compound & system & functional & remark & ⁶⁷Zn quadrupole coupling C_Q (eQV_zz/h) [MHz] & asymmetry parameter η of the electric field gradient tensor \\
\hline
low-density a-InGaZnO4 (ρ = 4.75 g/cm³) & Zn atom (bonded to 4 O; 3.52 Å from the defect) at an O vacancy (charge +2; the missing O was bonded to 1 In and 2 Ga; nearest metals In at 2.5 Å, Ga at 2.6 Å, Ga at 2.8 Å, Zn at 3.3 Å and Zn at 3.3 Å) & r²SCAN & such values missed their lab check; a learned potential made the glass & 45.4 & 0.59 \\